First-principles data

[HSE06 ΔSCF on r²SCAN geometries] rhombohedral lanthanum aluminate [R-3c], F_O–N_O center, charge 0, atom: Al with 4 O at 1.83 to 1.90 Å, 1 N at 1.88 Å and 1 F at 2.08 Å, 1.9 Å from the defect (remark: such values missed their lab check, which had only other elements): Al 2p binding energy shift with respect to the pristine bulk = -0.24 eV
[PBEsol ΔSCF on HSE06 geometries] Al2O3 on Si(001), Al atom (bonded to 3 O at 1.73 to 1.88 Å and 1 Al at 2.81 Å; 1.5 Å from the defect's centre; 3.4 Å into the amorphous Al2O3 from the interface) at an O vacancy (charge 0; 4.3 Å into the amorphous Al2O3 from the interface) in a stack (remark: atoms' shifts narrowly missed their lab check; one small model of the interface; the frozen core made Al's shifts 12% off in test molecules): Al 2p core-level shift with respect to the mean binding energy in the interior of a-Al2O3 without the defect = -1.31 eV, initial-state contribution to the Al 2p core-level shift relative to the mean line position inside defect-free amorphous Al2O3 = -0.64 eV, Al 2p final-state shift, referenced to the mean peak position in the interior of the pristine amorphous Al2O3 = -0.67 eV